Simulation summary

* Tl2HfSi3O9 [P63/m]: r2SCAN enthalpy of formation -2.79 eV/atom
* Ti4W2Si3C3 [C2/c]: r2SCAN density of states at the Fermi level 0.47 per eV per atom